First-principles data

Formula & Symmetry & Functional & Elastic Debye temperature [K] \\
\hline
CdBeSSe & No. 156 & PBEsol & 284.7 \\
Al₄P₃As & No. 8 & PET-OMat-S (machine-learned potential) & 488.7 \\